Simulation summary

Ba3Hf2O7 in I4/mmm by HSE06 hybrid DFT → calculated band gap 5.19 eV
Y12Ni6Pb in Im-3 by r2SCAN+rVV10 → elongation of the equilibrium shape 1, flatness of the equilibrium shape 1, mean surface energy of the equilibrium shape 1.33 J/m², formation energy of a 5 nm particle -0.115 eV per atom, sphericity of the equilibrium shape 0.98, share of the equilibrium shape on {100} 8.6 %
tetragonal lanthanum orthovanadate in I41/amd by G0W0 from r2SCAN (with r2SCAN's spin-orbit coupling added) → calculated least direct gap by G0W0 with spin-orbit coupling 5.26 eV, calculated excess of the least direct gap over the band gap by G0W0 with spin-orbit coupling 0.05 eV
GaAlN2 in Pna21, neutral Al vacancy defect by r2SCAN+rVV10 → change of the net moment by a vacancy 3 μB
TaOI2 in C2/m, (100) slab by r2SCAN+rVV10 → semilocal electron affinity 4.12 eV, semilocal ionisation energy 5.22 eV
Sc3CoC4 in Immm, neutral C vacancy by r2SCAN meta-GGA → change of the net moment by a vacancy 0.81 μB
CrAsO4 in Pnma by r2SCAN+U → density 4.70 g/cm³, energy above competing phases 19 meV/atom
Cu3NbSe2S2 in Cmm2, (110) slab by r2SCAN meta-GGA → surface energy 0.48 J/m²
Sc4C3 in I-43d by r2SCAN meta-GGA → formation energy -0.64 eV per atom
Cu2ZnO4 in I41/amd by r2SCAN meta-GGA → formation energy -0.89 eV per atom
Mg15Hf48InN16 in Fmm2 by r2SCAN meta-GGA → density 10.84 g/cm³, energy above competing phases 93 meV/atom, cohesive energy 5.88 eV/atom, states at Fermi level 0.54 per eV per atom
HfBi2 in Pnnm by r2SCAN+rVV10 → magnetic moment 0.00 μB per atom
Pd2Se in Pnma, (111) surface by r2SCAN meta-GGA → work function 5.13 eV
CdAlSbSe in R3m by HSE06 hybrid DFT → calculated band gap 1.27 eV
Bi4GeSe7 in P-3m1, Br interstitial by r2SCAN+rVV10, against HSE06's band edges → defect's donor level, below the conduction-band bottom 0.10 eV, defect's acceptor level, above the valence-band top 0.76 eV, defect's deepest level, from the nearer band edge 0.10 eV
Nb14S5 in Pnma, temperature: 1600 by PET-MAD, by classical dynamics at 300 K → linear thermal expansion at 300 K in dynamics under a universal potential 9.7 10⁻⁶/K
SrPt3Cu2 in P6/mmm, face: (0 0 1) by DFT (PBEsol) → share of the equilibrium shape on {001} 5 %
La2FeGaO6 in P21/c, neutral La vacancy defect by r2SCAN meta-GGA → change of the net moment by a vacancy 1 μB
Ca7MgZn8O16 in Cm, (100) slab by r2SCAN meta-GGA → surface energy 1.03 J/m²
(NH4)8(TeBr6)3(TeIBr5) in P4mm by HSE06+D3 → calculated band gap with spin-orbit coupling 2.12 eV, density 3.63 g/cm³, energy above competing phases 2 meV/atom
Ba2PI in R-3m by HSEsol → formation energy -1.63 eV per atom
LiCd2GaS4 in I-42m by r2SCAN meta-GGA (remark: with a line 81% as strong at 230 cm⁻¹) → strongest Raman line above 50 cm⁻¹ 81 cm⁻¹
NiIrF6 in R-3 by r2SCAN meta-GGA → formation energy -1.89 eV per atom
Ge2Se3 in P-31m by optB86b-vdW → barrier to sliding 1.96 meV/Å²